Simulation summary

[r²SCAN] Sr2Ag4AlSn3 (P-4m2): small-sphere absorption in water over the 400–700 nm range = 27 μm²/μm³, small-sphere absorption in water over the 700–1350 nm range = 5.9 μm²/μm³
[r²SCAN] Sc2Ir3Al (P6_3/mmc): density of states at the Fermi level = 0.39 per eV per atom